Computed values

With rev-vdW-DF2, we obtain for Cl_S defect in a free-standing GaS monolayer a favoured charge state q for E_F in the middle of the gap of 1 e.
With HSE06 on r2SCAN geometries, we obtain for S_i at the 90° Shockley partial in Si (Fd-3m, #227) (Burgers vector 1/6⟨112⟩, line along ⟨110⟩, glide plane (111), core structure: glide set, with the double-period reconstruction, one defect per 15.4 Å of line) (remark: not checked against measurements) a ground-state charge of the core-segregated defect with E_F at the middle of the band gap of 0.00 e and a lowest-formation-energy charge state in the bulk crystal, E_F at midgap of 0.00 e.
With r2SCAN + harmonic transition-state theory, we obtain for a Ga dangling bond (backed by two As and one O) near the interface of Al2O3 on Ga-terminated GaAs(001) (0.8 Å into the GaAs from interface 1, the upper cation-terminated (001) face of GaAs against Al2O3, total charge 0, reaction: Ga-H → bare Ga + H in a nearby bond) (remark: one path at one site in one model; the bonds that change differ from those named; a higher saddle may be missing; only H's modes are counted; no tunnelling; not checked against measurements) a k_f,H/k_f,D at 125 °C of 1.4, a k_f,H/k_f,D at 400 °C of 1.4, a hydrogen/deuterium rate ratio of the back reaction at 125 °C of 1.5 and a hydrogen/deuterium rate ratio of the back reaction at 400 °C of 1.4.
With r2SCAN+rVV10, we obtain for a freestanding HfO2 membrane with (100) faces and 6 cation layers, derived from the polar oIII polymorph (Pca2_1) (polar along c, each face carrying 2 NH in place of 2 O per 25 Å²) (remark: not checked against measurements) a relative polar displacement (film center/bulk, along P_bulk) of 94 %, an in-plane polar displacement of cations relative to anions at the film centre (magnitude) of 0.271 Å and an out-of-plane cation–anion polar displacement magnitude δ_⊥ at the film center of 0.000 Å.
With LDA, we obtain for an anatase cell of 16 TiO2 units with magnesium replacing 1 of the titanium atoms and 2 H in the interstices (energetically most favorable arrangement found, stress-free cell (P1), referred to ideal anatase axes with a ≤ b, mechanically clamped single-domain response at 0 K) (remark: the same calculation in r2SCAN+rVV10 missed its lab check) an average static dielectric constant of 40.0, an ε_a(0) of 46.7, a static ε_r along b of 49.1 and a static dielectric tensor component ε_cc of 24.1.
With r2SCAN+rVV10, we obtain for the reaction O-Si(nPr)(OMe)2* + H2O → O-Si(OH)(OMe)2* + C3H8 (co-reactant's ligand exchange; following O-H* + Si(nPr)(OMe)3 → O-Si(nPr)(OMe)2* + MeOH; the grafted Si is bonded to one O of the surface) on alpha-cristobalite SiO2 (101) surface, single silanol coverage 4.9 /nm² (surface cell area 1.63 nm²) a zero-point vibrational energy (ZPVE) correction to the barrier height, measured from the adsorbed state of -0.13 eV, a ZPE(TS) − ZPE(separated reactants) of -0.02 eV, a ZPE correction to the adsorption energy of the unreacted adsorbed state of 0.11 eV and a ZPE correction to the reaction energy, separated reactants → separated products of 0.05 eV.
With r2SCAN+rVV10, we obtain for a short-circuited Mo(110)/HfO2(001)/Mo(110) capacitor with a polar Pca2_1 film (monodomain film of 6 cation layers, body-centered cubic molybdenum strained to match it, abrupt interfaces, cubic fluorite as the nonpolar reference) (remark: not checked against measurements; the film is so thin that its interfaces distort its middle) an out-of-plane electric field E_z inside the film (negative if antiparallel to P) of 1.6 MV/cm.
With ωB97X-D3(BJ), we obtain for the reactant complex of the gas-phase ligand exchange Al(CH3)2Cl + AlCl3 → Al(CH3)Cl2 + Al(CH3)Cl2 (singlet) an Al–C distance (bond formed in the reaction) of 4.09 Å and an Al-C MBO (bond formed on reaction) of 0.00.